* Pca2_1 Hf0.5Zr0.5O2 (110) slab in vacuum (8 cation layers), P ∥ c, alt. Hf/Zr planes, O swapped for NH on both sides, 3 per side per 37 Å²: r2SCAN+rVV10 (remark: not checked against measurements) surface formation energy (mean of both faces, relative to the crystal and free NH3 and H2O at 0 K) 3.36 J/m², total energy referenced to the monoclinic (P21/c) bulk crystal and isolated NH3 and H2O at T = 0 K 1005.4 meV per cation, bulk energy of the parent phase with respect to monoclinic P21/c bulk 39.3 meV per cation, energy per O-to-NH exchange on the clean film by reaction with NH3 and loss of H2O (products minus reactants) 1.073 eV
* unsupported 6-cation-layer HfO2 (100) slab cleaved from the centrosymmetric orthorhombic Pbcn phase, planes indexed in a 4.9 × 5.7 × 5.2 Å lattice, strained by -1.5% along both in-plane axes, bare surfaces: r2SCAN+rVV10 (remark: not checked against measurements) surface formation energy (mean of both faces, relative to the equally strained crystal) 2.48 J/m², energy difference ΔE relative to the undeformed monoclinic (P21/c) bulk crystal 873.0 meV per cation, energy of the equally strained parent crystal relative to the unstrained bulk monoclinic (P21/c) phase 129.4 meV per cation, absolute value of the vacuum-level discontinuity across the film 0.00 eV
* free-standing (-101) slab of monoclinic (P21/c) ZrO2 with 8 cation layers, both in-plane lattice parameters strained by -3%, bare faces: PBEsol on r2SCAN+rVV10 geometries (remark: not checked against measurements) surface formation energy (mean of both faces, relative to the equally strained crystal) 1.33 J/m², energy difference ΔE relative to the undeformed monoclinic (P21/c) bulk crystal 390.2 meV per cation, energy of the equally strained parent crystal relative to the unstrained bulk monoclinic (P21/c) phase 44.6 meV per cation, absolute value of the vacuum-level discontinuity across the film 0.00 eV